Calculated properties

We ran r2SCAN on orthorhombic Ag4Si in Cmmm and found that its ρ is 8.550 g/cm3, its average nearest-neighbour interatomic distance is 2.587 Å, its a is 4.300 Å, its length of lattice vector b is 9.584 Å, its c is 4.331 Å and its mean bond length between the Ag site and its 2 nearest neighbours is 2.587 Å. When tetragonal indium arsenate in I4_1/a is calculated with PBEsol, the mean atomic volume is 10.9 Å³/atom. When CaInVF6 in P312 (-1.5% uniaxial strain along [0001]) is calculated with HSEsol, the highest spin moment of any atom is 1.645 μB, the strain-induced change in total energy is 0.259 meV/atom and the uniaxial stress (+ tensile, − compressive) is -0.304 GPa. When triclinic ZnMg5S2Se2Te2 in P1 is calculated with r2SCANh, the theoretical energy gap is 2.78 eV. When AlBPSb in P3m1 (-1% biaxial strain in the (0001) plane) is calculated with SevenNet-l3i5 (machine-learned potential), the mean atomic volume is 19.3 Å³/atom. When rhombohedral InHgPS in R3m is calculated with HSE06, the mean atomic volume is 25.8 Å³/atom. We ran PBEsol on orthorhombic SnGa3Ba2 in Pmm2 and found that its ΔH_f is -0.56 eV/atom. When tetragonal Al2Zn2La in I4/mmm is calculated with r2SCAN, the out-of-plane (c-axis) ρλ product is 21.73 10⁻¹⁶ Ω m². We ran PBEsol on tetragonal B5N4P in I-4 and found that its static dielectric constant κ is 8.0. We ran HSE06 on trigonal TiV2SiC4 in P3m1 and found that its B_0 is 212 GPa. We ran HSE06 on rhombohedral PtPd3As8 in R-3 and found that its theoretical energy gap is 0.00 eV. We ran v2-sregTM on ZrAuGe in P-6m2 and found that its D(E) averaged from about 0.4 eV below to about 0.4 eV above E_F is 0.483 states/eV per atom.